According to GGA-PBE, B4C2La3Ni8 (space group Fmmm) has a unit-cell edge length a of 5.151 Å, a b-axis length of 9.554 Å and a lattice parameter c of 16.74 Å.
At the LDA level, ordered In0.25Ga0.75Te (space group P3m1) (remark: doubtful: the gap is so narrow that the bands may be crossed or inverted) shows a calculated electronic band gap of 0.1 eV.
According to HSE, a sheet of ZnO has an electron affinity (EA) of 3.0 eV.
At the r2SCAN+rVV10 level, ordered Ta0.5Nb0.5P (space group P-6m2) (at 8 GPa) shows a mean density of states in a window of roughly ±0.2 eV centred on EF of 0.145 states/eV per atom.